First-principles data

When the gas-phase ligand exchange BBr3 + Zn(C2H5)2 → BBr2CH2CH3 + Zn(C2H5)Br is calculated with ωB97X-D3(BJ), the activation entropy at 298 K and 1 bar relative to the separated reactants on the singlet surface is -181.1 J/(mol K) and the zero-point energy correction to the activation enthalpy from separated reactants (singlet pathway) is 2.1 kJ mol⁻¹.